- AlPS2Te2 (space group C2), +3% biaxial strain in the (001) plane: PET-OMAD-S+D3(BJ) (machine-learned potential) strain-induced change in total energy 3.108 meV atom⁻¹, mean in-plane stress σ∥ (positive = tensile) 0.577 GPa
- AuScBr4 (space group C2/m): PET-OMat-S+D3(BJ) (machine-learned potential) average volume per atom 29.2 Å^3/atom
- BiTeF (space group P6_3mc): PET-MAD-S 1.6+D3(BJ) (machine-learned potential) formation energy -1.23 eV/atom
- hcp Co, ε_biax = -1.2% in the (0001) plane: PBEsol (remark: without LO-TO splitting) highest Γ-point phonon frequency 267 cm⁻¹